Within r2SCAN meta-GGA, a free-standing 2D crystal of WAsBr (-1% equibiaxial in-plane strain) is found to have a work function of 4.51 eV. A sheet of HfMoSe4 was studied in r2SCAN meta-GGA, where its work function equals 5.86 eV.